Computed values

MgIrGe (P-62m)
functional: r²SCAN
ΔHf: -0.47 eV per atom

CeGd4P5 (C2/m)
functional: r²SCAN
magnetic moment per atom: 0.00 μ_B/atom

shandite-type Pd3Pb2S2
functional: r²SCAN
bulk resistivity times mean free path along the axis where the product is largest: 69.6 ×10⁻¹⁶ Ω m²

cubic Ca3YAs3 (P2_13)
functional: r²SCAN
stiffness coefficient c11: 116 GPa
stiffness coefficient c12: 23.9 GPa
stiffness coefficient c44: 28.6 GPa

tetragonal SrCrNiAs2 (I-4m2)
functional: r²SCAN
free-carrier plasma frequency: 2.74 eV
root-mean-square Fermi velocity: 4.89 ×10⁵ m/s
ρ0λ product: 33.6 ×10⁻¹⁶ Ω m²
lowest plasma frequency ωp: 2.60 eV
max. plasma freq.: 3.00 eV
ρ0λ along the best axis: 29.2 ×10⁻¹⁶ Ω m²

PuAm2O6 (P-3m1)
functional: r2SCAN+U
calculated band gap in the semiconducting spin channel: 3.80 eV

monoclinic Zr2Ti3Ge4 (P2_1/c)
functional: r²SCAN
density of states at the Fermi level: 0.61 per eV per atom

LaScSi3 (Cmcm)
functional: r²SCAN
free-carrier plasma frequency: 3.13 eV
root-mean-square Fermi velocity: 4.33 ×10⁵ m/s
ρ0λ product: 23.8 ×10⁻¹⁶ Ω m²
lowest plasma frequency ωp: 2.48 eV
max. plasma freq.: 4.02 eV
ρ0λ along the best axis: 15.2 ×10⁻¹⁶ Ω m²

orthorhombic Ba4AgCuO6 (Cmcm)
functional: r²SCAN
me* along a: 2.5 m0
effective mass of electrons along the crystallographic b axis: 7.3 m0
me*[001]: 7.4 m0

orthorhombic Sr6RhIr (Amm2)
functional: r2SCAN+rVV10
rhodium 4d occupation number per atom: 9.1
rhodium 4d band centre (filled states only, Fermi level at zero): -1.56 eV
iridium 5d occupation number per atom: 8.9
iridium 5d band centre (filled states only, Fermi level at zero): -1.70 eV

monoclinic lithium dysprosium tungstate (P2/c)
functional: r²SCAN
remark: 4f levels left out
calculated Eg^dir: 4.16 eV
calculated band-gap energy (incl. SOC): 4.00 eV
calculated minimum direct band gap with spin-orbit coupling: 4.12 eV

orthorhombic Ba2PdCu3 (Fmmm)
functional: r²SCAN
R at λ = 450 nm: 48 %
R at λ = 550 nm: 44 %
R at λ = 633 nm: 46 %
R at λ = 650 nm: 46 %

orthorhombic Fe3O2F2 (Pmma)
functional: r2SCAN+U shifted to the HSE06 gap
refractive index along the a axis at 589 nm: 1.98
b-axis refractive index at 589 nm: 1.89
index of refraction along c at a wavelength of 589 nm: 1.91

tetragonal Mg2ZnN2 (I4/mmm)
functional: GW (G0W0 from r2SCAN)
calculated Eg: 1.61 eV

RbCaZnBr5 (C2/c)
functional: r2SCAN+rVV10
calculated Eg^dir: 4.38 eV

monoclinic Ca6Ag3Ge5 (Cm)
functional: r²SCAN
density of states at the Fermi level: 0.40 per eV per atom